[r²SCAN+rVV10] Pca2_1 HfO2 (011) slab in vacuum (4 cation layers), polar axis c, with 1 × (OH⁻ added on the positive face and H⁺ added on the negative face) per 37 Å² cell (remark: not checked against measurements): avg. cation Bader charge, cation layer no. 1 from positive polar face = 2.61 e, avg. cation Bader charge, cation layer no. 2 from positive polar face = 2.63 e, avg. cation Bader charge, cation layer no. 3 from positive polar face = 2.66 e, avg. cation Bader charge, cation layer no. 4 from positive polar face = 2.59 e
[HSE06 ΔSCF on r²SCAN+rVV10 geometries] gaseous neopentasilane (Si5H12), Si atom (bonded to 3 H and Si; one of 4 alike), isolated molecule: vacuum-referenced Si 2p3/2 core-level binding energy calibrated against one experimental peak = 106.30 eV, Si 2p3/2 chemical shift referenced to the silicon atom bonded to 4 H in the free SiH4 molecule = -0.80 eV
[transition-state theory on r²SCAN+rVV10] amorphous Al2O3 with 7.2 OH/nm², reaction O-H* + MoO2Br2 → O-MoOBr2(OH)*, 1.11 nm² cell, gas at 10 Pa (remark: this method missed its lab check on sticking probabilities; includes a surface proton's move; one patch of a glass that a learned potential made; the product can fall back, so it assumes a further step that takes 1 s; the slab has a lower form; with estimated vibrations): log10 of the net turnover frequency in s⁻¹ at 150 °C, neglecting competing reactions = -6.7, log10 of the net turnover frequency in s⁻¹ at 250 °C, neglecting competing reactions = -5.4, log10 of the net turnover frequency in s⁻¹ at 350 °C, neglecting competing reactions = -5.8, log10 of the net turnover frequency in s⁻¹ at 450 °C, neglecting competing reactions = -7.0
[r²SCAN on r²SCAN+rVV10 geometries] Si0.5Ge0.5(100)-(2×1), with one H on each dimer atom, reacted RuO4 (split into O3Ru (on Ge and Si) and O (on Si)), coverage 0.82 per nm² (remark: one random arrangement of the alloy; other products may be lower): ΔE_vac relative to the adsorbate-free surface = 0.28 eV
[DD-PBE0 on r²SCAN+rVV10 geometries] Y-doped anatase TiO2 with 2 Y substituting for Ti and 1 oxygen vacancy per 12 formula units, lowest arrangement found, stress-free, space group P1 (remark: not checked against measurements): calculated energy band gap = 4.36 eV
[ωB97M-V//ωB97X-D3(BJ)] Nb(SH)2 + SH dissociation channel of the isolated Nb(SH)3 molecule (remark: not checked against measurements; the neutral has a lower form): dissociation energy at 0 K = 3.51 eV
[PBEsol ΔSCF on r²SCAN geometries] wurtzite ZnO [P63mc], Hg on Zn's site, charge 0, atom: O with 3 Zn at 1.96 Å and 1 Hg at 2.24 Å, 2.2 Å from the defect (remark: such values missed their lab check): O 1s binding energy shift with respect to the pristine bulk = -0.26 eV
[HSE06] near-interface trivalent germanium (two Ge back bonds, one O back bond), Al2O3 on Ge(001), 0.2 Å into the Ge from interface 2, the lower (001) face of Ge against Al2O3 (remark: one site in one model; this method missed its lab check): isotropic hyperfine coupling constant A_iso of the 73Ge nucleus with the most spin density, charge state 0 = -442.5 MHz
[rev-vdW-DF2] the reaction SiI4* → SiI3* + I* on Ni/Si-terminated NiSi(111) (remark: not checked against measurements): reaction energy relative to isolated adsorbed species, without coadsorbate interactions = -1.93 eV
[PBEsol ΔSCF on r²SCAN+rVV10 geometries] non-crystalline SiO2 carrying 4.1 fluorine atoms per nm² of surface, Cl atom (bonded to Si of the surface) of reacted MoOCl4 (split into Cl3MoO (on O) and Cl (on Si)), coverage 0.69 per nm² (remark: not checked against measurements; one small patch, and a learned potential made the glass; the surface is metastable, as it has a lower form; other products may be lower): chemical shift ΔEb of the chlorine 2p3/2 binding energy relative to chlorine bonded to molybdenum in MoOCl4 vapour = 0.15 eV
[harmonic transition-state theory on optB88-vdW//rev-vdW-DF2] surface reaction Al(CH3)I_ads → AlI_ads + CH3_ads over Mo(110) (remark: the same calculation in rev-vdW-DF2 missed its lab check on barriers; no saddle, as the path falls straight to the products): base-10 logarithm of the per-site reverse rate constant in s⁻¹ at 300 °C and unit coverages = 3.9
[rev-vdW-DF2//r²SCAN+rVV10] bare W(110), reaction SiH(NMe2)3 → Si(NMe2)3* + H* (SiH(NMe2)3 = tris(dimethylamino)silane) at a full inhibitor layer of (dimethylamino)trimethylsilane (bound by SiMe3(NMe2) → SiC5H14N* + ½ H2; 2.0 per nm²), 1.48 nm² cell (remark: not checked against measurements; a product has no bond to the surface, and might desorb; other bonds change too): reaction energy with the products still adsorbed, referenced to the separated reactants = -1.99 eV